Simulation summary

GaNi2O4 (Fd-3m) | r2SCAN+U | plasmonic quality factor −ε_1/ε_2 at 633 nm 0.79 | solar absorptance α_s (opaque) 67 % | daylight transmission at 10 nm thickness 89 %
Co7Ir (Fm-3m) | r2SCAN | plasmonic quality factor −ε_1/ε_2 at 633 nm 0.39